Calculations on a surface W atom (bonded to H and 10 W; level with the adsorbate-free surface's top heavy atom; one of 2 alike) beside reacted HBr (split into Br (on W) and H (on W)) on bare W(110) surface (surface concentration Γ = 0.88 nm⁻²) with PBEsol ΔSCF on r²SCAN+rVV10 geometries (remark: its lab check passed, but had no case like this; other products may be lower) yield a core-level W 4f7/2 binding energy (from the Fermi level, calibrated to one measured line) of 31.21 eV and a core-level W 4f7/2 binding-energy shift (relative to the substrate's own line) of -0.18 eV.